DFT results

Experiment gives LaGe2 (α-ThSi2 type, I41/amd) a density of 7.059 g/cm³ (pycnometric). At the LDA level, LaGe2 (lanthanum digermanide) (#191) shows a length of lattice vector a of 4.363 angstrom, a lattice parameter c of 4.129 angstrom, a crystal density of 6.934 g/cm³, a mean nearest-neighbour distance of 2.765 angstrom and an avg. distance from La to its 12 NNs of 3.257 angstrom.